Computed values

r2SCAN+rVV10 run on individual iridium atom adsorbed on the (111) surface of silver under an equibiaxial compressive strain of 3% (remark: functionals disagree on its spin) finished: closest Ag separation at the diffusion saddle point (lowest-barrier hop) = 2.60 angstrom, zTS − z_top(clean) for the lowest-barrier hop = 1.98 angstrom, QTAIM (Bader) charge at the saddle point of the lowest-barrier hop = -0.25 e, magnitude of the adatom's Hirshfeld magnetic moment (spin only) at the easiest hop's transition state = 1.59 μ_B